formula, space group, system, method, result
NbW2MoSi8, Cmmm, ε_biax = -1.5% in the (100) plane, r²SCAN, maximum distance from Si to its first-shell neighbors 2.637 Å; strain along the (100) plane normal 0.512 %
ordered Si0.5Ge2.5N4, Pm, ε_biax = +2.4% in the (001) plane, PBEsol, maximum distance from Si to its first-shell neighbors 1.818 Å; strain along the (001) plane normal -2.029 %